DFT results

| Crystal | Symmetry | Method | Remark | Formation enthalpy [eV per atom] |
|---|---|---|---|---|
| Co$_{2}$Ge$_{2}$U | I4/mmm | PET-OMat-S (machine-learned potential) | - | -0.32 |
| PdCu4 | C2/m | RPA@PBEsol | doubtful: it includes the strain energy of another functional's geometry | -0.08 |
| Y2GaAl4Si | Amm2 | vdW-DF-C09 | doubtful: it includes the strain energy of another functional's geometry | -0.50 |
| C$_{4}$N$_{5}$Se$_{3}$ | P$\bar{1}$ | r2SCAN+D3(BJ)-ATM+SOC | doubtful: it includes the strain energy of another functional's geometry | 0.46 |